Task: estimate the GGA-PBEsol result for Hf1 O6 Sr2 Zr1 (space group I4/m).
Answer: average volume per atom 13.6 Å3/atom

Q: What does GGA-PBEsol give for Fe3 Ge2 Mn3 (space group P-6m2) (-3% [0001] uniaxial strain)?
A: The average volume per atom is 11.3 Å3/atom.